Calculated properties

amorphous SiO<sub>2</sub> with a surface OH concentration of 4.1 per nm², reaction O-H* + O-WCl4* → (O)2WCl3* + HCl (later ligand exchange; following O-H* + WCl5 → O-WCl4* + HCl; the grafted W is bonded to one O and one OH of the surface), 1.45 nm² cell by HSE06-D3(BJ)//r2SCAN+rVV10 (remark: r2SCAN+rVV10 missed its lab check on barriers; a higher saddle may lie on the way; a lower path may exist; one patch of a glass that a learned potential made) → ΔE‡ 0.71 eV, reverse barrier from the adsorbed products 0.07 eV, overall energy barrier including desorption (largest rise from any state to a later one) 0.97 eV
dimerized Si(100)-(2×1) surface saturated with one H atom per dimer atom, reaction Si-H* + Hf(MeCp)2Me(OMe) → Si-Me* + HfH(MeCp)2(OMe) (Hf(MeCp)2Me(OMe) = methoxo(methyl)bis(methylcyclopentadienyl)hafnium), 1.18 nm² cell by rev-vdW-DF2//r2SCAN+rVV10 (remark: r2SCAN+rVV10 missed its lab check on barriers) → energy barrier with respect to the adsorbed state 1.38 eV, E<sub>TS</sub> relative to the separated reactants 0.73 eV